Calculated properties

One N2 molecule in glassy WO3 (at one cell's bottleneck, centred 2.89 Å from the nearest atom of the undisturbed glass, closest contact N to O 3.00 Å) was studied in rev-vdW-DF2 on r2SCAN+rVV10 geometries (remark: not checked against measurements; a learned potential made the glass; its cells are open ones, with large voids; what the saddle joins is unconfirmed; a lower path may be missing; counted from a lower form of the glass; the top is approximate, as no saddle converged), where its bottleneck energy of the easiest diffusion path through the glass, relative to the most stable site equals 0.10 eV.

One H2O molecule in amorphous Nb2O5 (at one cell's bottleneck, centred 1.68 Å from the nearest atom of the undisturbed glass, closest contact H to O 1.69 Å) was studied in r2SCAN on r2SCAN+rVV10 geometries (remark: not checked against measurements; a learned potential made the glass; bonds of the glass change; for the intact gas, which may also react with the glass; what the saddle joins is unconfirmed; the barrier is only a lower bound for its path; one of the path's saddles is unconfirmed, so the barrier may be too low; a lower path may be missing; counted from a lower form of the glass), where its bottleneck energy of the easiest diffusion path through the glass, relative to the most stable site equals 1.77 eV.